Computed values

transition-state theory on rev-vdW-DF2//r²SCAN+rVV10 gives the reaction O-H* + GeCl4 + H2O → O-GeCl3* + HCl + H2O (first ligand exchange) on (101) face of α-cristobalite (SiO2) bearing 4.9 single silanols (≡Si–OH) per square nanometre (slab area 1.63 nm² per cell) (remark: r2SCAN+rVV10 missed its lab check on barriers; a higher saddle may lie on the way; a lower path may exist; the products lie above the transition state) a log10 of the rate constant (s⁻¹) for reaction from the adsorbed state at 100 °C of 3.7, a log10 of the rate constant (s⁻¹) for reaction from the adsorbed state at 200 °C of 5.3, a log10 of the rate constant (s⁻¹) for reaction from the adsorbed state at 300 °C of 6.3 and a log10 of the rate constant (s⁻¹) for reaction from the adsorbed state at 400 °C of 7.0. TASK on r²SCAN+rVV10 geometries predicts that Re-doped 2H-MoTe2 (P63/mmc) with 3.12% of Mo sites substituted (4.1×10²⁰ cm⁻³) (bulk layered material, dopants in the neutral charge state, periodically repeated, pristine-host r2SCAN+rVV10 cell, C2v (mm2) point symmetry at the dopant site, without SOC) (remark: not checked against measurements; another form is close in energy, and other methods may prefer it) has a total magnetic moment per dopant of 1 μ_B, a local magnetic moment of Re of 0.60 μ_B and a spin magnetic moment on the atoms coordinating Re of -0.06 μ_B.